First-principles data

- B2 TiRu [Pm-3m], +3.6% biaxial strain in the (111) plane: DFT-PBEsol lowest optical phonon at the zone centre (negative if imaginary) 195.6 cm⁻¹
- ordered Sc0.5Al1.5BN3 [P1, No. 1]: PET-MAD-S 1.6+D3(BJ) (machine-learned potential) lowest optical phonon at the zone centre (negative if imaginary) 241.5 cm⁻¹
- HfWN2 [P3m1, No. 156]: PET-OMat-S (machine-learned potential) lowest optical phonon at the zone centre (negative if imaginary) 101.0 cm⁻¹
- ZnCu2 [I4/mmm], -1% biaxial strain in the (001) plane: DFT-PBE lowest optical phonon at the zone centre (negative if imaginary) 173.2 cm⁻¹